compound & symmetry & system & lab value & method & ionization energy [eV] \\
\hline
As1 Ca2 Cd1 Sb1(1 0 0) & Cmc21 & slab thickness = 4.4 Å & - & HSEsol & 3.96 \\
Mg2GeSiN4 & Pmn21 & (010) surface, 11.4 Å film & - & PBEsol & 4.43 \\
Pb2CdSe2Te & P-3m1 & (11-20) surface, 8.6 Å film & - & LAK & 5.11 \\
Ac1 Br1 O1(1 0 0) & P4/nmm & slab thickness = 6.4 Å & - & HSE12 & 6.08 \\
Ba4 Cl1 Sb1 Te2(1 0 0) & I4/mmm & slab thickness = 3.4 Å & - & HSE06 & 3.34 \\
Ga2 Hg1 Po4(1 0 1) & I-42m & slab thickness = 16.5 Å & - & HISS+SOC & 4.49 \\
Ba1 La1 N1 O1(1 0 0) & Pca21 & slab thickness = 7.4 Å & - & r2SCAN+D3(BJ) & 2.01 \\
magnesium cadmium sulfide Mg5CdS6 & - & (010)-cut slab, film thickness ~11 Å, {110}-oriented with respect to the parent cubic axes & - & r2SCAN & 5.15 \\
KClF2 & R-3m & (11-20) surface, 6.5 Å film & - & r2SCAN & 6.52 \\
bismuth sulfide Bi2S3 & R-3c & (0001) facet, slab thickness = 6.2 Å & - & r2SCAN+D4 & 5.07 \\
SnS & Cmc21 & sheet, 1 layer & SnS (Pnma): ionisation energy 4.71 eV (single crystal, 300 K, XPS) & r2SCAN+rVV10 & 4.94 \\
neptunium iodide NpI3 & Cmcm & 2D sheet, 2 ML & - & rVV10 & 5.07 \\
As1 F1 Sr1 Zn1 & - & (100)-cut slab, approximately 8 Å thick & - & HSE06 & 4.03 \\
InGa3N2As2 & P3m1 & (11-20) surface, 7.2 Å film & - & TM & 4.91 \\
calcium thallium bromide CaTl2Br4 & C2/m & (1 0 0) facet, slab thickness = 12.2 Å & - & PBEsol & 6.15 \\
dysprosium thallium selenide DyTlSe2 & R-3m & (11-20) facet, slab thickness = 4.1 Å & - & PBEsol & 5.04 \\
strontium nickel hydride SrNiH6 & R-3m & (11-20) facet, slab thickness = 9.3 Å & - & BEEF-vdW & 5.96 \\
SrHOCl & P63mc & (11-20) surface, 8.2 Å film & - & r2SCAN+D4 & 6.22 \\
Ruddlesden–Popper NaLaTiO4(1 0 0) & - & slab thickness = 7.5 Å & - & PBEsol & 5.04 \\
titanium bromide TiBr2 & C2/m & 2D sheet, 3 ML & - & rev-vdW-DF2 & 4.51 \\
As1 Sb1 Sr3(1 0 0) & Pmmn & slab thickness = 7.1 Å & - & r2SCAN & 3.87 \\
calcium lead telluride CaPb2Te3 & Immm & (0 1 0) facet, slab thickness = 9.6 Å & - & PBEsol & 4.49 \\
InGaPSb & Cm & (010) surface, 8.5 Å film & - & HSE06 & 5.29 \\
cesium thallium copper chloride CsTlCu2Cl4 & I222 & (1 0 0) facet, slab thickness = 18.4 Å & - & r2SCAN+D3(BJ)-ATM & 5.35 \\
BeAg2I4 & I-42m & (101) surface, 16.7 Å film & - & SCAN+rVV10 & 6.30 \\
Ge2 Si3 Sn1(0 1 0) & Cm & 8.0 Å layer with hydrogen surface passivation & - & BLYP & 4.39 \\
Ca2HgSn & Fm-3m & (110) surface, 16.0 Å film & - & TASK & 2.71 \\
Cs2NaTiBr6 & Fm-3m & (110) surface, 7.7 Å film & - & r2SCAN & 4.77 \\
potassium zirconium fluoride KZrF5 & Immm & (1 0 0) facet, slab thickness = 10.4 Å & - & HSE06 & 9.47 \\
Al2 C1 S1(1 1 0) & I-42d & slab thickness = 10.6 Å & - & r2SCAN & 5.31 \\
BiVO4 & Pbcn & (010) surface, 17.8 Å film & - & rMS-RPBEl & 7.36 \\
Ba4 S1 Se3(11-20) & R-3m & slab thickness = 9.2 Å & - & SOGGA & 3.93 \\